Computed values

We ran ωB97M-V/SMD//B3LYP-D4 with no outer waters on Cu(C3H4N2)2(OH)(H2O)2⁺ (aq) (square pyramidal, doublet, ligand bound by 2 ring N, protonated at ring N ×2; ligand, in any protonation state: pyrazole) and found that its lowest Wiberg bond order from Cu to the ligand's ring N is 0.21, its highest Wiberg bond order from Cu to the ligand's ring N is 0.24, its Wiberg bond order of the Cu–hydroxide bond is 0.31, its lowest Cu–H2O bond order (Wiberg) is 0.05 and its WBI_max(Cu–OH₂) is 0.15.